Computed values

compound; case; theory; shortest bond from adsorbate C to surface Rh [Å]; C-O bond length within the adsorbate [Å]
CO adsorbed on CO-covered Rh(211) (initial coverage 5.6 per nm²); cell cross-section 1.07 nm^2; rev-vdW-DF2; 2.00; 1.17